PBEsol on HSE06 geometries run on β-gallia, interstitial nitrogen atom, charge 0, spin 1/2, about C1 symmetry, nucleus: Ga with 6 O at 1.90 to 2.07 Å, 2.72 Å from the atom with the most spin (remark: the isotropic part lacks core polarization) finished: ⁶⁹Ga isotropic hyperfine coupling = 159 MHz, dipolar hyperfine coupling T(⁶⁹Ga) (A∥ = A_iso + 2T) = 7.81 MHz